[r²SCAN+U] ilmenite-type MgMnO₃: mean linear thermal expansion at 300 K in the full quasi-harmonic approximation by r2SCAN+U = 7.4 10⁻⁶/K, share of the positive part of the expansion at 300 K that modes with a negative Grüneisen parameter cancel, by r2SCAN+U = 0.00 %, thermoelastic relaxation strength at 300 K by r2SCAN+U = 8.02 parts per thousand
[r²SCAN+U] CaV₃O₈ in P1̄: mean linear thermal expansion at 300 K in the full quasi-harmonic approximation by r2SCAN+U = 6.4 10⁻⁶/K, share of the positive part of the expansion at 300 K that modes with a negative Grüneisen parameter cancel, by r2SCAN+U = 13 %